## body-centered tetragonal indium, at 1 GPa
GGA-PBE results
density: 7.112 g cm⁻³
average distance from each atom to its closest neighbor: 3.328 Å
(V − V0)/V0: -2.564 %
lab value: In (distorted ccp, I4/mmm) at ambient pressure: density = 7.31 g/cm³